Crystal & Space group & Case & Method & Remark & Result & measured \\
\hline
(001)-oriented NaCl-type KI surface & - & 7.0 Å thick layer & SCAN & - & calculated smallest direct gap 4.774 eV & bulk KI (Fm-3m): band gap 6.3 eV (direct) \\
orthorhombic W$_2$MoS$_9$ & No. 65 & - & PBE & - & energy of formation -0.09 eV per atom & - \\
(010)-oriented orthorhombic TaNbAsP surface & No. 44 & 10.2 Å thick layer & r2SCAN & - & density of states within about 0.2 eV of the Fermi level 0.496 states/eV per atom & - \\
PbI$_2$ & - & Bi on the Pb site (Bi$_\text{Pb}$) in a sheet, 1/12 substitution & PBEsol & doubtful & net spin moment of the cell 0.500 μB; largest spin moment on one atom 0.150 μB & - \\
Al4SbAs3 & P-43m & - & r2SCAN & - & shear modulus (Hill average) 41.21 GPa; Young's modulus (Hill average) 103.3 GPa; elastic constant C11 107.9 GPa; elastic constant C12 51.02 GPa; elastic constant C44 52.86 GPa; Poisson's ratio (Hill average) 0.254 & - \\
rhombohedral Ge$_3$Si$_5$ & No. 160 & As on the Si site (As$_\text{Si}$) (site 5 of 5), As doping level: 5% & PBEsol & - & lattice constant a 3.908 Å; lattice constant c 38.16 Å; mean distance from the doped site to its 4 nearest neighbours 2.468 Å; change in volume per atom 0.375 % & - \\
monoclinic CaCdBr$_4$ & No. 10 & - & r2SCAN+D3(BJ)-ATM & - & calculated band gap 3.67 eV & - \\
rhombohedral Hf$_2$N$_2$ClBr & No. 160 & freestanding sheet, 3L & LDA & doubtful & ionization potential 5.66 eV & - \\